Computed values

At the MACE-MPA-0 (machine-learned potential) level, MgBe<sub>3</sub>O<sub>4</sub> (space group P3m1) shows a volume per atom of 8.3 Å³/atom.
According to LDA, NaLaNi<sub>4</sub>Si<sub>2</sub> (space group P-6m2) has a volume per atom of 16.4 Å³/atom.
At the GFN1-xTB (tight binding) level, Ga<sub>7</sub>AlN<sub>8</sub> (space group Cm) (-0.5% uniaxial strain along [010]) shows a volume per atom of 12.8 Å³/atom.
At the r2SCAN level, Ru<sub>4</sub>GeSi<sub>3</sub> (space group R3) (-1.5% biaxial strain in the (0001) plane) shows a volume per atom of 13.1 Å³/atom.